First-principles data

*CCN → *C2 + *N over Ru(101̄5) by optB88-vdW//rev-vdW-DF2 (remark: not checked against measurements) -> reaction energy with each species adsorbed separately -0.89 eV
bare Mo(110), reaction MoCl5 → MoCl4* + Cl* at a full inhibitor layer of pyridine (bound by pyridine → C5H4N* + ½ H2; 4.6 per nm²), 1.54 nm² cell by r²SCAN+rVV10 (remark: not checked against measurements; other bonds change too) -> ΔE, separated reactants → adsorbed products -2.32 eV